Task: estimate the r²SCAN result for Ti<sub>2</sub>SrBaO<sub>6</sub> (space group Imm2) (remark: doubtful: it includes the strain energy of another functional's geometry).
Answer: ΔH<sub>f</sub> -3.46 eV atom⁻¹

Task: estimate the PBE result for Sr3Hf2TaO9 (space group P-3m1) (remark: doubtful: it includes the strain energy of another functional's geometry).
Answer: ΔH<sub>f</sub> -3.25 eV atom⁻¹

Task: estimate the SevenNet-0 (machine-learned potential) result for Ba<sub>2</sub>NI (space group R-3m).
Answer: ΔH<sub>f</sub> -1.15 eV atom⁻¹

Task: estimate the MACE-MPA-0 (machine-learned potential) result for InTiO<sub>3</sub> (space group R3c).
Answer: ΔH<sub>f</sub> -2.32 eV atom⁻¹

Q: What does SCAN give for BiTlRb<sub>2</sub>Cl<sub>6</sub> (space group Fm-3m) (remark: doubtful: it includes the strain energy of another functional's geometry)?
A: The ΔH<sub>f</sub> is -1.54 eV atom⁻¹.

Q: What does PBEsol give for NbTaK<sub>2</sub>O<sub>6</sub> (space group P4/mmm)?
A: The ΔH<sub>f</sub> is -2.70 eV atom⁻¹.

Experimentally, Ga2Te3 (α, F-43m) has a formation enthalpy of -239 kJ/mol.
Task: estimate the LDA result for Ga<sub>2</sub>Te<sub>3</sub> (space group R-3m).
Answer: ΔH<sub>f</sub> -0.19 eV atom⁻¹

In the lab, SiC (F-43m) shows a formation enthalpy of -65.3 kJ/mol, or -0.338 eV/atom (β, cubic, 298 K).
Q: What does PBE+D3(BJ) give for zinc blende SiC?
A: The ΔH<sub>f</sub> is -0.33 eV atom⁻¹.